{"formula": "SnSe (tin selenide)", "sg": "F-43m, no. 216", "xc": "rev-vdW-DF2", "energy relative to the Pnma structure [meV/atom]": 315.6}
{"formula": "TiSi (titanium monosilicide)", "sg": "Cmmm, no. 65", "case": "relaxed from Cmmm", "xc": "PET-OMat-S (machine-learned potential)", "energy relative to the Pnma structure [meV/atom]": 230.1}
{"formula": "HgO (mercuric oxide)", "sg": "P3221, no. 154", "xc": "MACE-MPA-0+D3(BJ) (machine-learned potential)", "energy relative to the Pnma structure [meV/atom]": -1.47}
{"formula": "In2O3 (indium oxide)", "sg": "Pbcn, no. 60", "xc": "r2SCAN", "energy relative to the Pnma structure [meV/atom]": -185.8}
{"formula": "SrZrO3 (strontium zirconate)", "sg": "Imma, no. 74", "xc": "PBE", "remark": "doubtful: it includes the strain energy of another functional's geometry", "energy relative to the Pnma structure [meV/atom]": 5.24}
{"formula": "Al2SiO5", "sg": "C2/c, no. 15", "xc": "PBEsol", "energy relative to the Pnma structure [meV/atom]": 33.72}
{"formula": "CaF2 (calcium fluoride)", "sg": "P42/mnm, no. 136", "xc": "PBEsol", "energy relative to the Pnma structure [meV/atom]": 22.52}
{"formula": "CaIrO3-type sodium magnesium fluoride", "xc": "LDA", "energy relative to the Pnma structure [meV/atom]": 19.57}